compound, space group, case, functional, isomer shift against CaSnO3 or SnO2 (Sn) [mm/s], quadrupole splitting (Sn) [mm/s], field gradient Vzz (Sn) [×10²¹ V/m²], field gradient's asymmetry (Sn)
SnP₃, R3̄m, 119Sn Mössbauer spectroscopy, r2SCAN, 2.59, 0.05, -0.60, 0.00
ZnIn2SnO6, R3, 119Sn Mössbauer spectrum, r2SCAN, 0.24, -0.27, 3.23, 0.00
SnInAu₃, Pmmn, 119Sn Mössbauer spectroscopy, r2SCAN, 2.38, 0.72, -8.38, 0.44
SnSr₂Sb₂, P4/mbm, 119Sn Mössbauer spectroscopy, r²SCAN+rVV10, 2.79, 1.92, -23.2, 0.00
SnRhCa₂O₆, P2₁/c, 119Sn Mössbauer spectroscopy, r2SCAN, 0.20, 0.32, -3.54, 0.77
Cs2SnSb, Pmc21, 119Sn Mössbauer spectrum, r²SCAN+rVV10, 2.46, 1.10, -12.0, 0.83
RhSnS3, P21/m, 119Sn Mössbauer spectrum, r²SCAN+rVV10, 2.37, 0.36, -4.38, 0.18
SnPuAgCl₆, P3̄1c, 119Sn Mössbauer spectroscopy, r2SCAN, 4.36, 0.05, -0.56, 0.31
SnCo₃Te₅, P2/m, 119Sn Mössbauer spectroscopy, r2SCAN, 2.31, -1.53, 17.2, 0.65
SnAg₂Te₂S, Cmc2₁, 119Sn Mössbauer spectroscopy, r²SCAN+rVV10, 1.90, 1.24, -14.5, 0.46
SnCdCs₂Se₄, I4̄2m, 119Sn Mössbauer spectroscopy, r²SCAN+rVV10, 1.54, 0.33, -3.96, 0.00
SnZn₂Mg₅, I4/mcm, 119Sn Mössbauer spectroscopy, r2SCAN, 2.08, -0.51, 6.11, 0.00
Sn₂Pd₄MgSc, R3̄m, 119Sn Mössbauer spectroscopy, r2SCAN, 1.44, 0.01, -0.097, 0.00
BiCrSnO6, P42nm, 119Sn Mössbauer spectrum, r2SCAN, 0.10, 0.50, -5.27, 0.94
SnGa₂La₂, Cmcm, 119Sn Mössbauer spectroscopy, r2SCAN, 1.86, 0.94, -10.9, 0.50
SnNb₄C₂N, P6̄m2, 119Sn Mössbauer spectroscopy, r2SCAN, 2.02, 2.24, -27.1, 0.00
Sn₂PtZr₆, P6̄2m, 119Sn Mössbauer spectroscopy, r2SCAN, 1.70, -1.09, 13.1, 0.00
SnRh₅Ti₂, Pbam, 119Sn Mössbauer spectroscopy, r2SCAN, 1.31, -0.40, 4.78, 0.33
Sn2TaNbTe4, P-6m2, 119Sn Mössbauer spectrum, r²SCAN+rVV10, 3.15, -0.82, 9.89, 0.00
SnGeSi₂, I4̄2d, 119Sn Mössbauer spectroscopy, r2SCAN, 1.73, -0.08, 1.01, 0.00
SnCaK₂Se₄, I4̄2m, 119Sn Mössbauer spectroscopy, r²SCAN+rVV10, 1.51, 0.18, -2.12, 0.00
Sn₂SbO₆, P4₂/mnm, 119Sn Mössbauer spectroscopy, r2SCAN, 0.39, -0.53, 6.17, 0.50
SnIrS3, P21/m, 119Sn Mössbauer spectrum, r²SCAN+rVV10, 2.64, 0.38, -4.43, 0.40
SnGa₂Pt₂RhY₃, Amm2, 119Sn Mössbauer spectroscopy, r2SCAN, 1.73, 0.54, -6.47, 0.10
SnV₆Ge, Pm3̄, 119Sn Mössbauer spectroscopy, r2SCAN, 1.45, 0.03, -0.38, 0.51
CsKSnS3, C2/m, 119Sn Mössbauer spectrum, r²SCAN+rVV10, 1.29, 1.37, -14.5, 0.93
SnFeSr₄O₈, P4/mmm, 119Sn Mössbauer spectroscopy, r2SCAN, 0.01, 0.03, -0.31, 0.00
SnCu₂BaGe, P4/nmm, 119Sn Mössbauer spectroscopy, r2SCAN, 2.08, 1.55, -18.7, 0.00
Na6SnO5, I4mm, 119Sn Mössbauer spectrum, r2SCAN, 0.43, -0.38, 4.64, 0.00
SnIn₃Na₃S₈, R3̄m, 119Sn Mössbauer spectroscopy, r2SCAN, 1.06, -0.09, 1.11, 0.00
In4SnSe7, Pmn21, 119Sn Mössbauer spectrum, r²SCAN+rVV10, 3.39, 1.19, -13.8, 0.48
YAgSnSe3, Cmcm, 119Sn Mössbauer spectrum, r2SCAN, 3.95, -0.56, 6.67, 0.36